We ran DFT (r2SCAN) on GdHg6In (P6_3/mmc, hexagonal) and found that its ΔH_f is -0.16 eV atom⁻¹.
We ran DFT (r2SCAN) on Sr2Ag2NiO2Se2 (I4/mmm, tetragonal) and found that its ΔH_f is -1.50 eV atom⁻¹.
We ran DFT (r2SCAN) on FeVN2 (P6_3/mmc, hexagonal) and found that its ΔH_f is -0.60 eV atom⁻¹.
We ran DFT (r2SCAN) on CmFe2AsN (Cmcm, orthorhombic) and found that its ΔH_f is -0.72 eV atom⁻¹.
When Na3Hg (Fm-3m, cubic) is calculated with DFT (r2SCAN), the ΔH_f is -0.13 eV atom⁻¹. As measured, Na3Hg (phase not stated) has a formation enthalpy of -46.9 kJ/mol.
When AgAuI2 (P4_2/m, tetragonal) is calculated with hybrid DFT (HSE06), the ΔH_f is -0.27 eV atom⁻¹.
We ran DFT (PBE) on ZrMnP (Pnma, orthorhombic) and found that its ΔH_f is -1.05 eV atom⁻¹.
We ran r²SCAN+rVV10 on YBiO2Br2 (P4mm, tetragonal) and found that its ΔH_f is -2.28 eV atom⁻¹.